Pt3Ni in contact with ZrO2 by DFT-r2SCAN (remark: a learned potential made the glass) => separated-electrode WF 5.237 eV, unrelaxed interfacial separation energy per unit area 1.744 J m⁻²